DFT results

AgCo7Ta4 (space group R-3m) | MACE-MPA-0 (machine-learned potential) | lowest optical-branch frequency at the BZ center (negative for an imaginary mode) 44.35 cm⁻¹